Computed values

CuAl(Te$_{0.375}$S$_{0.625}$)$_2$ (No. 122), substitutionally disordered alloy by DFT-HSE06 -> computed E$_g$ (with SOC) 2.16 eV
MgSi$_{0.875}$Ge$_{0.125}$P$_2$ (No. 122), substitutionally disordered alloy by DFT-HSE06 -> computed E$_g$ (with SOC) 2.00 eV, computed bandgap bowing coefficient b 0.08 eV
Ca2CoIr (R3m) by r2SCAN+rVV10 -> computed E$_g$ (with SOC) 0.00 eV
CdSeS (S fraction 0.114) (No. 216), substitutionally disordered alloy by DFT-HSE06 -> computed E$_g$ (with SOC) 1.46 eV, computed bandgap bowing coefficient b 0.19 eV
InGaSe (In fraction 0.25) (No. 187), substitutionally disordered alloy by DFT-HSE06 -> computed E$_g$ (with SOC) 1.60 eV, computed bandgap bowing coefficient b 0.28 eV
CdSeS (S fraction 0.371) (No. 216), substitutionally disordered alloy by DFT-HSE06 -> computed E$_g$ (with SOC) 1.62 eV, computed bandgap bowing coefficient b 0.18 eV
Mg$_2$Si$_{0.486}$Sn$_{0.514}$ (No. 225), substitutionally disordered alloy by DFT-HSE06 -> computed E$_g$ (with SOC) 0.39 eV, computed bandgap bowing coefficient b -0.43 eV
In0.25Al0.75N (P63mc), random alloy by DFT-HSE06 -> computed E$_g$ (with SOC) 3.60 eV, computed bandgap bowing coefficient b 4.08 eV
Sr$_{1.125}$Ca$_{1.875}$SiO (No. 62), substitutionally disordered alloy by DFT-HSE06 (remark: The cell didn't keep the structure that is given, since the atoms of one kind of site moved 0.30 Å together, so its values are those of a distorted form) -> computed E$_g$ (with SOC) 0.58 eV
CdSe0.25Te0.75 (P63mc), random alloy by DFT-HSE06 -> computed E$_g$ (with SOC) 1.26 eV, computed bandgap bowing coefficient b 0.63 eV
AgIn$_{0.233}$Sc$_{0.767}$O$_2$ (No. 166), substitutionally disordered alloy by DFT-HSE06 -> computed E$_g$ (with SOC) 3.10 eV, smallest vertical energy gap at the Brillouin-zone points calculated 4.37 eV, computed bandgap bowing coefficient b 0.41 eV
La$_{0.625}$Y$_{0.375}$VO$_4$ (No. 141), substitutionally disordered alloy by DFT-HSE06 -> computed E$_g$ (with SOC) 4.53 eV, computed bandgap bowing coefficient b 0.15 eV